DFT results

crystal; space group; functional; result
CdNpMoO6; P42nm, no. 102; r2SCAN meta-GGA; splitting between the top valence band and the next same-spin band 0.00 eV
CaCu2F11; I4/mcm; r2SCAN meta-GGA; splitting between the top valence band and the next same-spin band 0.00 eV
Na2Ca2OsO6; C2/m; r2SCAN meta-GGA; splitting between the top valence band and the next same-spin band 0.05 eV
CaCoTe2O8; Cmmm; r2SCAN+U; splitting between the top valence band and the next same-spin band 0.20 eV
orthorhombic manganese germanium nitride; -; r2SCAN meta-GGA; splitting between the top valence band and the next same-spin band 0.10 eV
CaCr2HfO6; R3, no. 146; r2SCAN+U; splitting between the top valence band and the next same-spin band 0.01 eV
NaLiOsBr6; P-31c, no. 163; r2SCAN+rVV10; splitting between the top valence band and the next same-spin band 0.00 eV
CaCoP2O7; P-1; r2SCAN+U; splitting between the top valence band and the next same-spin band 0.06 eV
RbAgYCl6; C2, no. 5; r2SCAN+rVV10; splitting between the top valence band and the next same-spin band 0.20 eV
FeIn2S4; Fd-3m; r2SCAN meta-GGA; splitting between the top valence band and the next same-spin band 0.17 eV
RbVCl3; P63/mmc, no. 194; r2SCAN+U+rVV10; splitting between the top valence band and the next same-spin band 0.00 eV
Mg14CoMnO16; P4/mmm, no. 123; r2SCAN+U; splitting between the top valence band and the next same-spin band 0.12 eV
SrIrO4; Cmc21, no. 36; r2SCAN meta-GGA; splitting between the top valence band and the next same-spin band 0.00 eV
TbFe3(BO3)4; P3121; r2SCAN+U; splitting between the top valence band and the next same-spin band 0.00 eV
PbMgNiF6; P-31c, no. 163; r2SCAN+U; splitting between the top valence band and the next same-spin band 0.19 eV
AgFeSi2O6; C2/c, no. 15; r2SCAN+U; splitting between the top valence band and the next same-spin band 0.00 eV
Gd6SeO12; R-3; r2SCAN meta-GGA; splitting between the top valence band and the next same-spin band 0.00 eV
Tl2CeNpO6; Fm-3m, no. 225; r2SCAN meta-GGA; splitting between the top valence band and the next same-spin band 0.00 eV
Sr2NdCu2GaO7; Ima2, no. 46; r2SCAN meta-GGA; splitting between the top valence band and the next same-spin band 0.00 eV
Ac3Al2TiO9; C2/m, no. 12; r2SCAN+U; splitting between the top valence band and the next same-spin band 2.81 eV
Ba2NiRhO6; Fm-3m, no. 225; r2SCAN+U; splitting between the top valence band and the next same-spin band 0.01 eV
Li4TiMoO6; C2, no. 5; r2SCAN+U; splitting between the top valence band and the next same-spin band 0.04 eV
CuZnSi2O6; C2/c, no. 15; r2SCAN meta-GGA; splitting between the top valence band and the next same-spin band 0.49 eV
LiVSi2O6; C2/c; r2SCAN+U; splitting between the top valence band and the next same-spin band 0.01 eV
Tl3Zn2NiF9; P-3m1, no. 164; r2SCAN+U; splitting between the top valence band and the next same-spin band 0.00 eV
SrRuO3 (SRO); P21/m, no. 11; r2SCAN meta-GGA; splitting between the top valence band and the next same-spin band 0.15 eV
CuHgPu2O8; Pm; r2SCAN meta-GGA; splitting between the top valence band and the next same-spin band 0.15 eV
CaCoCl4; Cmcm, no. 63; r2SCAN+U+rVV10; splitting between the top valence band and the next same-spin band 0.03 eV
CeYTe3; Cmcm; r2SCAN+rVV10; splitting between the top valence band and the next same-spin band 0.07 eV
Li8OsO6; P-1, no. 2; r2SCAN meta-GGA; splitting between the top valence band and the next same-spin band 0.49 eV
MnZrNbO6; P42nm; r2SCAN+U; splitting between the top valence band and the next same-spin band 0.00 eV
KVMoF6; P312, no. 149; r2SCAN+U; "splitting between the top valence band and the next same-spin band 0.00 eV; absolute energy difference between the majority- and minority-spin VBMs 1.98 eV"